DFT results

Calculations on jacutingaite (Pt2HgSe3) with LAK yield a calculated band gap of 0.00 eV.
With PBE, we obtain for Li2MnTa3O8 [R3m] (+1% uniaxial strain along [0001]) a calculated band gap of 0.00 eV.